Calculated properties

- Hf3TiAl2C2 (P-3m1), P-3m1 order with 0% unlike pairs: PET-MAD-S 1.6 (machine-learned potential) ΔE<sub>f</sub> -0.79 eV atom⁻¹
- AlGe<sub>2</sub>SbTe<sub>5</sub> (P3m1, #156), +2% biaxial strain parallel to (0001): r2SCAN0 calculated lowest direct bandgap 1.184 eV